Calculated properties

Q: What does PBE give for Ag₂Te (I4₁32)?
A: The calculated direct band gap is 2.09 eV.